First-principles data

compound, space group, theory, result, observed
NiRuRhIr, "R3m, No. 160", r²SCAN, site-averaged Ni spin moment (incl. induced contributions) 0.77 μ_B, -
VSe4Br, "C2/c, No. 15", r2SCAN+rVV10 shifted to the HSE06 gap, "calculated energy difference ΔE (absorption onset minus band gap) 0.09 eV; photon energy at which the direct absorption coefficient reaches 10 μm⁻¹ 0.69 eV; α at 589 nm (direct transitions only) 15 per μm; ideal solar cell efficiency η (thickness L = 0.5 μm, direct absorption) 14.2 %", -
BaSr2O, Fd-3m, r2SCAN+rVV10, atomic volume 42.8 A^3/atom, -
BiPtTe, "P3m1, No. 156", r2SCAN+rVV10, elastic shear modulus 19.0 GPa; Young's modulus of elasticity 51.3 GPa; Poisson's ratio σ 0.35; density 11.4 g/cm^3; bulk modulus under hydrostatic loading 56.2 GPa; universal elastic anisotropy index 1.4, "BiPtTe (maslovite, Pa-3): density 11.81 g/cm³"